Simulation summary

[PBEsol] MgLiBO3 in C2/c, No. 15: mean distance from the Li site to its 8 nearest neighbours = 2.328 Å